Computed values

orthorhombic manganese iron silicide Mn₅Fe₅Si₆ [Amm2] / r2SCAN+SOC / MAE per unit volume: 0.090 MJ/m³ / E_MAE: 0.011 meV per magnetic atom / magnetic anisotropy field HK: 0.15 T / κ (magnetic hardness): 0.23 / upper limit of the energy product: 162 kJ/m³ / spin part of the magnetisation: 1.49 T
KBS2O8 [P4/ncc] / r2SCAN / energy separation ΔE to the next valence band: 0.00 eV
tetragonal hafnium titanium gallium carbide HfTi₂GaC [P4/mmm] / r2SCAN / density of states at the Fermi energy: 0.53 per eV per atom
monoclinic bismuth iron hafnium oxide Bi₂FeHfO₆ [P2₁/c] / r2SCAN+U / principal component of the electric field gradient at the bismuth site: 11.2 ×10²¹ V/m² / quadrupole asymmetry parameter for bismuth: 0.95 / magnitude of the Bi quadrupole coupling constant: 114 MHz / highest zero-field quadrupole resonance frequency of the Bi nuclei: 17.5 MHz / principal component of the electric field gradient at the iron site: 15.8 ×10²¹ V/m² / quadrupole asymmetry parameter for iron: 0.41
rhombohedral Cl₄CrCsH₁₈N₆O₈ [R3̄] / r2SCAN+U+rVV10 / B0: 22 GPa
triclinic silver copper palladium fluoride AgCuPd₂F₈ [P1̄] / r2SCAN / modulus of elasticity in shear: 15.2 GPa / Young's modulus of elasticity: 41.8 GPa / Poisson coefficient: 0.37 / crystal density: 5.59 g/cm³ / bulk modulus: 47.6 GPa / universal anisotropy index A^U: 3.4
tetragonal barium copper osmium oxide Ba₂CuOsO₆ [I4/mmm] / r2SCAN+U / Ba 5p PDOS per atom integrated over occupied states: 5.9 / Ba 5p-band center vs. EF (occupied states): -11.78 eV / Cu 3d PDOS per atom integrated over occupied states: 9.2 / Cu 3d-band center vs. EF (occupied states): -4.67 eV / Os 5d PDOS per atom integrated over occupied states: 5.1 / Os 5d-band center vs. EF (occupied states): -5.41 eV
orthorhombic copper hafnium zirconium sulfide CuHfZrS₄ [Imma] / r2SCAN / average Bader volume per Cu atom: 13.9 Å³ / average Bader volume per Hf atom: 12.6 Å³ / average Bader volume per Zr atom: 12.9 Å³ / average Bader volume per S atom: 24.9 Å³